1. GaAlSb2 (Cm): PET-MAD-S 1.6 (machine-learned potential) lowest zone-centre optic mode frequency (negative when imaginary) 43.40 cm⁻¹
2. PbSi5 (P3m1): DFT (LDA) lowest zone-centre optic mode frequency (negative when imaginary) 58.28 cm⁻¹
3. Pt2Bi3 (P63/mmc): DFT-PBEsol lowest zone-centre optic mode frequency (negative when imaginary) 27.16 cm⁻¹
4. NaLi2Sb (Fm-3m): MACE-MPA-0 (machine-learned potential) lowest zone-centre optic mode frequency (negative when imaginary) 128.5 cm⁻¹
5. Ca3NAs (Pm-3m), on the lattice of Ca3NP: DFT (LDA) lowest zone-centre optic mode frequency (negative when imaginary) 99.16 cm⁻¹
6. ScInAl2O6 (R3), +1% (11-20) biaxial strain: DFT-PBEsol lowest zone-centre optic mode frequency (negative when imaginary) 169.2 cm⁻¹
7. stishovite (SiO2) (P42/mnm), +4.5% uniaxial strain along [110]: DFT-PBEsol lowest zone-centre optic mode frequency (negative when imaginary) 223.5 cm⁻¹, mean high-frequency relative permittivity 3.498 [experiment: unstrained SiO2 (amorphous): electronic permittivity 2.25]
8. aluminum nitride (AlN), -2% [0001] uniaxial strain: DFT-PBE lowest zone-centre optic mode frequency (negative when imaginary) 242.7 cm⁻¹
9. In4ClBr3 (Cmmm): PET-MAD-S 1.6 (machine-learned potential) lowest zone-centre optic mode frequency (negative when imaginary) -35.58 cm⁻¹
10. Ti2SiGe (C2/m), +2.4% biaxial strain in (001), no Poisson relaxation: PET-MAD-S 1.6 (machine-learned potential) lowest zone-centre optic mode frequency (negative when imaginary) 49.60 cm⁻¹
11. B4NP3 (R3m): PET-MAD-S 1.6 (machine-learned potential) lowest zone-centre optic mode frequency (negative when imaginary) 181.7 cm⁻¹
12. AgAlO2 (P63/mmc), +1.5% biaxial strain in the (0001) plane: DFT-PBEsol lowest zone-centre optic mode frequency (negative when imaginary) 48.93 cm⁻¹, mean high-frequency relative permittivity 5.859, polarization-averaged long-wavelength refractive index 2.421, double refraction (ne − no) -0.169
13. WMoSe4 (P-6m2), +3% (0001) biaxial strain: DFT (LDA) lowest zone-centre optic mode frequency (negative when imaginary) 25.55 cm⁻¹
14. MgZn4O5 (R3m): rigid-ion Morse (force field) lowest zone-centre optic mode frequency (negative when imaginary) 54.66 cm⁻¹
15. SnGe2Si3N8 (Pm), at 15 GPa: DFT (r2SCAN) lowest zone-centre optic mode frequency (negative when imaginary) 70.24 cm⁻¹, mean high-frequency relative permittivity 4.624, polarization-averaged long-wavelength refractive index 2.150
16. Sr2ZrSnO6 (Amm2): DFT-PBEsol lowest zone-centre optic mode frequency (negative when imaginary) 25.06 cm⁻¹
17. HfW2MoN4 (P-3m1): MACE-MPA-0 (machine-learned potential) lowest zone-centre optic mode frequency (negative when imaginary) 72.89 cm⁻¹
18. Ge2PBr, nanosheet, strained +2% along both in-plane axes: DFT (LDA) lowest zone-centre optic mode frequency (negative when imaginary) 36.23 cm⁻¹
19. InGaAsSb (R3m): DFT-PBEsol lowest zone-centre optic mode frequency (negative when imaginary) 42.32 cm⁻¹
20. zinc-blende CdTe (F-43m), +2% biaxial strain in the (111) plane: DFT (r2SCAN) lowest zone-centre optic mode frequency (negative when imaginary) 129.8 cm⁻¹
21. WMoS4 (P-6m2), at 0.5 GPa: PBE+D3(BJ) lowest zone-centre optic mode frequency (negative when imaginary) 34.51 cm⁻¹, mean high-frequency relative permittivity 12.32
22. GeCSi10 (Cm), +1.12% shear strain between [010] and [001]: PET-MAD-S 1.6 (machine-learned potential) lowest zone-centre optic mode frequency (negative when imaginary) 115.2 cm⁻¹
23. ZrO2 (P42/nmc), -1.2% biaxial strain in the (001) plane: rigid-ion Morse (force field) (remark: doubtful) lowest zone-centre optic mode frequency (negative when imaginary) 460.6 cm⁻¹
24. Al2PAs (P3m1), +3% biaxial strain in (0001), no Poisson relaxation: MACE-MPA-0 (machine-learned potential) lowest zone-centre optic mode frequency (negative when imaginary) 103.2 cm⁻¹